Simulation summary

[PBEsol] Ni_6/θ-TaN(0001) with 1 ML NH occupying the next N sites, most stable configuration found, no reaction with the surface (remark: the same calculation in r2SCAN+rVV10 missed its lab check; a larger cell may hold a lower, longer shape; rests on an intact structure that is metastable against reacting with the surface; the program warned about an electronic state; an idealized termination): reaction energy for dissociation into adsorbed fragments of 3 and 3 atoms = -2.12 eV